Compound	System	Functional	Remark	log10 of the net rate per site in s⁻¹ at 150 °C, ignoring competing reactions	log10 of the net rate per site in s⁻¹ at 250 °C, ignoring competing reactions	log10 of the net rate per site in s⁻¹ at 350 °C, ignoring competing reactions
amorphous HfO2 with 6.7 OH/nm²	reaction O-[C4H12NSi]* + HfCl4 → O-HfCl3* + [C4H12NSi]Cl at a full inhibitor layer of bis(dimethylamino)dimethylsilane (bound by SiMe2(NMe2)2 + H* → SiC4H12N* + C2H7N; 1.7 per nm²), less one molecule per cell,, in-plane cell area 1.19 nm², pressure of the gas 10 Pa	transition-state theory on ωB97M-V//r²SCAN+rVV10	not checked against measurements; from a constrained structure, not a true saddle; one patch of a glass that a learned potential made; other bonds change too; with estimated vibrations	-10.1	-5.6	-2.6